At the RPBE on PBEsol geometries level, Rh_Al at the 60° 1/2⟨110⟩ dislocation in Al in Fm-3m (b = 1/2⟨110⟩, ξ ∥ ⟨110⟩, (111) glide plane, defect repeated periodically every 8.5 Å along the line) (remark: the same calculation in r2SCAN missed its lab check) shows a binding energy to the dislocation (positive if they attract) of 0.25 eV.